Computed values

| formula | space group | case | theory | distance from Si to its nearest atom (at the core) [Å] | Löwdin charge of Si (at the core) [e] | distance of its best site from the core's centre [Å] | excess Voronoi volume of its best site in the clean core [%] |
|---|---|---|---|---|---|---|---|
| Rh | Fm-3m | substitutional Si (Rh site) at the 1/2⟨110⟩ dislocation of 60° character, b = 1/2⟨110⟩, ξ ∥ ⟨110⟩, (111) glide plane, defect repeated periodically every 8.0 Å along the line | PBEsol | 2.45 | -0.20 | 3.0 | -2.5 |